Simulation summary

* an As vacancy near the interface of Al2O3 on In0.5Ga0.5As(110), 3.1 Å into the In0.5Ga0.5As from interface 1, the upper (110) face of In0.5Ga0.5As against Al2O3, at a site bonded to 2 Ga + 2 In: DFT-HSE06 (remark: one site in one model; this method missed its lab check) isotropic Ga-69 hyperfine coupling constant of the atom with the largest spin density, charge state -2 1490.4 MHz
* oxygen vacancy near the a-SiO2/β-Ga2O3(010) interface, 0.4 Å from interface 1 in a-SiO2, coordinated by 2 Ga and 1 Si: DFT-HSE06 (remark: one site in one model; this method missed its lab check) isotropic Ga-69 hyperfine coupling constant of the atom with the largest spin density, charge state +1 5140.8 MHz